First-principles data

Calculations on a free-standing (011) film of 8 cation layers cut from monoclinic (P21/c) HfO2 (with 3 × (O added as a peroxide) on each face per 37 Å² cell) with r2SCAN+rVV10 (remark: not checked against measurements; the k-mesh can miss a band edge) yield a higher of the two faces' vacuum levels minus the valence band edge energy of 7.29 eV, an E_vac − E_VBM at the surface with the lower E_vac of 6.06 eV, a χ (face with higher E_vac) of 4.46 eV, an E_vac − E_CBM on the side where the vacuum level is lower of 3.23 eV and a calculated band-gap energy (counting any surface states) of 2.83 eV.

With r2SCAN+rVV10, we obtain for a Pca2_1 ZrO₂ (100) slab in vacuum (6 cation layers) (polar axis along c, each face with 1 × (2 N substituted for 3 O) per 26 Å² surface cell) (remark: not checked against measurements; the k-mesh can miss a band edge) a higher of the two faces' vacuum levels minus the valence band edge energy of 6.25 eV, an E_vac − E_VBM at the surface with the lower E_vac of 6.21 eV, a χ (face with higher E_vac) of 3.16 eV, an E_vac − E_CBM on the side where the vacuum level is lower of 3.12 eV and a calculated band-gap energy (counting any surface states) of 3.09 eV.